With RPBE, we obtain for grain boundary diffusion of Mn along the Σ5 (310)[001] symmetric tilt grain boundary in fcc Cu (remark: the same calculation in r2SCAN missed its lab check) a ΔE_seg (reference: most stable solute site in bulk Cu, negative = segregation favored) of -0.37 eV.